{"formula": "diamond(111), with one H on each top C atom, after adsorbing 2.3 O per nm²", "case": "reaction 1/2 O2(g) → O(surface), 0.88 nm² cell", "xc": "RPBE//r²SCAN+rVV10", "remark": "r2SCAN+rVV10 missed its lab check on metals", "mean ΔE_rxn from zero up to this coverage [eV]": -1.25, "incremental reaction energy, averaged from 1.1 per nm² up to this coverage [eV]": -1.29}
{"formula": "H-terminated Ge(110) (one H per top Ge atom) with 2.2 H per nm² replaced by Cl", "case": "reaction H(surface) + 1/2 Cl2(g) → Cl(surface) + 1/2 H2(g), lateral cell area of 1.36 nm²", "xc": "r²SCAN+rVV10", "remark": "this method missed its lab check on metals", "mean ΔE_rxn from zero up to this coverage [eV]": -1.69}
{"formula": "Rh(111) surface carrying 16.1 adsorbed oxygen atoms per nm², with no termination before adsorption", "case": "reaction H2O(g) → O(surface) + H2(g), lateral cell area of 0.75 nm²", "xc": "rev-vdW-DF2//r²SCAN+rVV10", "remark": "r2SCAN+rVV10 missed its lab check; r2SCAN+rVV10's magnetism here may be an artefact", "mean ΔE_rxn from zero up to this coverage [eV]": 1.08}
{"formula": "initially bare GaN(10-10), after replacing 2 N by 3 O at 4.1 places per nm²", "case": "reaction 2 N(surface) + 3 H2O(g) → 3 O(surface) + 2 NH3(g), lateral cell area of 0.99 nm²", "xc": "r²SCAN+rVV10", "remark": "not checked against measurements", "mean ΔE_rxn from zero up to this coverage [eV]": -3.02, "incremental reaction energy, averaged from 3.0 per nm² up to this coverage [eV]": -2.79}